Simulation summary

At the r²SCAN+rVV10 level, Fm-3m Ir(110) on Pnma SrTa2O6(100) shows a shortest film–substrate distance of 2.00 angstrom and an interface dipole of 0.689 eV.

At the r²SCAN+rVV10 level, Fm-3m Cu(111) on Fm-3m Tl2PtCl6(111) shows a shortest film–substrate distance of 2.31 angstrom and an interface dipole of -0.794 eV.

At the r²SCAN+rVV10 level, cubic C (110)/As$_{2}$Te$_{3}$ (100), coincidence cell 2 shows a shortest film–substrate distance of 2.04 angstrom.

According to r²SCAN+rVV10, PrMg (100)/tetragonal ZrO$_{2}$ (001) has a shortest film–substrate distance of 2.28 angstrom and an interface dipole of -1.24 eV.